First-principles data

IrCl(CO)3 on the (111) surface of iridium precovered with 5.8 NH species per nm², periodic surface cell of 1.03 square nanometres
functional: rev-vdW-DF2
remark: a bond is so stretched that an adsorbate may be little more than its pieces; the layer rearranges into a higher form than its reference, and a lower one may exist
shortest bond from adsorbate Ir to surface Ir: 2.65 Å
shortest bond from adsorbate C to surface Ir: 2.00 Å
shortest bond from adsorbate Cl to surface Ir: 2.42 Å
longest Ir-C bond length within the adsorbate: 2.05 Å
longest C-O bond length within the adsorbate: 1.19 Å